bare Ta(110), N atom (in H3NSi3; bonded to 3 Si, and to 2 Ta of the surface) of reacted trisilylamine (split into H3NSi3 (on Ta) and 6 × H (on Ta)), coverage 0.81 per nm² by r2SCAN+rVV10 (remark: other products may be lower) => shortest N–Si bond length 1.79 Å, maximum N–Si bond length 1.91 Å, min. N-Ta bond length (to surface) 2.23 Å, longest N–Ta bond length to the surface 2.28 Å, vertical position with respect to the top non-H surface atom prior to adsorption 1.8 Å